Computed values

1. Y3Pa4C10 (space group C2/m): DFT-r2SCAN density 8.47 g/cm³, energy above competing phases 65 meV/atom, cohesive energy 7.13 eV/atom, states at Fermi level 0.48 per eV per atom